Calculated properties

Compound & System & Method & Remark & Result \\
\hline
product complex of the gas-phase abstraction Al(CH3CH(CH3)O)(CH3)2 + NH2 → Al(CH3C(CH3)O)(CH3)2 + NH3 & total electron spin 1/2 & ωB97X-D3(BJ) & - & C–H distance (bond broken in the reaction) 2.47 Å; Mayer bond order of the C–H bond broken in the reaction 0.08; N–H distance (bond formed in the reaction) 1.02 Å; MBO of the N–H bond that forms in the reaction 0.93 \\
gas-phase reaction Cu(hfac)(PF3) → Cu(hfac) + PF3 & hfac: hexafluoroacetylacetonato & a collision-limit estimate on PBE0-D3(BJ) & not checked against measurements & maximum possible log10 k∞ at 200 °C, k∞ in s⁻¹ 2.6 \\
a-InGaZnO4 obtained at a quenching rate of 3 K ps⁻¹ & In atom (with a share of the trapped electrons; neighbours O at 2.27, 2.31 and 2.37 Å; nearest metal Zn at 3.00 Å; 2.82 Å from the defect) at interstitial H (charge -1; as a hydroxyl; nearest metals Ga at 2.3 Å, Zn at 2.4 Å, Zn at 2.5 Å, Zn at 2.6 Å and In at 2.6 Å) & HSE06 on r²SCAN geometries & such values missed their lab check, which had only other elements; a learned potential made the glass; it may ionize in a larger cell; metals trap two of the electrons, and in HSE06 such forms are almost never as stable as charge +1 & C_Q(¹¹⁵In) 187 MHz; quadrupole asymmetry parameter η 0.57 \\
V_O defect in amorphous In-Ga oxide, In/Ga = 3/1 & 180-atom supercell, sample 6 & HSE06 + transition-state theory with r²SCAN prefactors & a learned potential made the glass; not checked against measurements; corrected for the glass's own relaxation & lg(D / cm² s⁻¹) at 100 °C for q = +2 -17.6 \\